{"compound": "Na₃Ce₃SnS₈", "space_group": "R-3m, #166", "system": "recoil-free γ-ray resonance absorption by tin-119", "method": "r2SCAN+rVV10", "Sn Mössbauer shift δ (w.r.t. CaSnO₃ or SnO₂) [mm/s]": 1.66}
{"compound": "Ba₃Ga₂Sn₂", "space_group": "Immm, #71", "system": "recoil-free γ-ray resonance absorption by tin-119", "method": "r²SCAN", "Sn Mössbauer shift δ (w.r.t. CaSnO₃ or SnO₂) [mm/s]": 1.93, "ΔE_Q(Sn) [mm/s]": 1.02, "main component V_zz of the EFG tensor at Sn [×10²¹ V/m²]": -11.0, "asymmetry parameter of the electric field gradient at Sn": 0.86}
{"compound": "GaSnS₃", "space_group": "P2₁, #4", "system": "recoil-free γ-ray resonance absorption by tin-119", "method": "r2SCAN+rVV10", "Sn Mössbauer shift δ (w.r.t. CaSnO₃ or SnO₂) [mm/s]": 2.63, "ΔE_Q(Sn) [mm/s]": 0.30, "main component V_zz of the EFG tensor at Sn [×10²¹ V/m²]": -3.66, "asymmetry parameter of the electric field gradient at Sn": 0.19}
{"compound": "ZrVSn", "space_group": "I4/mmm, #139", "system": "recoil-free γ-ray resonance absorption by tin-119", "method": "r²SCAN", "Sn Mössbauer shift δ (w.r.t. CaSnO₃ or SnO₂) [mm/s]": 1.66, "ΔE_Q(Sn) [mm/s]": 0.01, "main component V_zz of the EFG tensor at Sn [×10²¹ V/m²]": -0.167, "asymmetry parameter of the electric field gradient at Sn": 0.00}
{"compound": "Ru2AlSn", "space_group": "Fm-3m", "system": "119Sn Mössbauer spectrum", "method": "r²SCAN", "Sn Mössbauer shift δ (w.r.t. CaSnO₃ or SnO₂) [mm/s]": 1.07, "ΔE_Q(Sn) [mm/s]": 0.00}
{"compound": "Mg₂Ag₂Sn", "space_group": "P4/mbm, #127", "system": "recoil-free γ-ray resonance absorption by tin-119", "method": "r²SCAN", "Sn Mössbauer shift δ (w.r.t. CaSnO₃ or SnO₂) [mm/s]": 2.36, "ΔE_Q(Sn) [mm/s]": -0.39, "main component V_zz of the EFG tensor at Sn [×10²¹ V/m²]": 4.75, "asymmetry parameter of the electric field gradient at Sn": 0.00}
{"compound": "EuHgSnS₄", "space_group": "Ama2, #40", "system": "recoil-free γ-ray resonance absorption by tin-119", "method": "r2SCAN+rVV10", "Sn Mössbauer shift δ (w.r.t. CaSnO₃ or SnO₂) [mm/s]": 1.47, "ΔE_Q(Sn) [mm/s]": 0.74, "main component V_zz of the EFG tensor at Sn [×10²¹ V/m²]": -8.42, "asymmetry parameter of the electric field gradient at Sn": 0.63}
{"compound": "ZrSn₂", "space_group": "Fddd, #70", "system": "recoil-free γ-ray resonance absorption by tin-119", "method": "r²SCAN", "Sn Mössbauer shift δ (w.r.t. CaSnO₃ or SnO₂) [mm/s]": 2.02, "ΔE_Q(Sn) [mm/s]": 1.36, "main component V_zz of the EFG tensor at Sn [×10²¹ V/m²]": -15.6, "asymmetry parameter of the electric field gradient at Sn": 0.57}
{"compound": "In₄Sn₂Bi₅", "space_group": "C2/m, #12", "system": "recoil-free γ-ray resonance absorption by tin-119", "method": "r2SCAN+rVV10", "Sn Mössbauer shift δ (w.r.t. CaSnO₃ or SnO₂) [mm/s]": 2.56, "ΔE_Q(Sn) [mm/s]": 0.76, "main component V_zz of the EFG tensor at Sn [×10²¹ V/m²]": -9.07, "asymmetry parameter of the electric field gradient at Sn": 0.28}
{"compound": "SnGeO₃", "space_group": "R-3, #148", "system": "recoil-free γ-ray resonance absorption by tin-119", "method": "r2SCAN+rVV10", "Sn Mössbauer shift δ (w.r.t. CaSnO₃ or SnO₂) [mm/s]": 2.92, "ΔE_Q(Sn) [mm/s]": 2.00, "main component V_zz of the EFG tensor at Sn [×10²¹ V/m²]": -24.1, "asymmetry parameter of the electric field gradient at Sn": 0.00}
{"compound": "Sr₂Rh₂Sn", "space_group": "Fdd2, #43", "system": "recoil-free γ-ray resonance absorption by tin-119", "method": "r²SCAN", "Sn Mössbauer shift δ (w.r.t. CaSnO₃ or SnO₂) [mm/s]": 1.74, "ΔE_Q(Sn) [mm/s]": 1.23, "main component V_zz of the EFG tensor at Sn [×10²¹ V/m²]": -14.9, "asymmetry parameter of the electric field gradient at Sn": 0.02}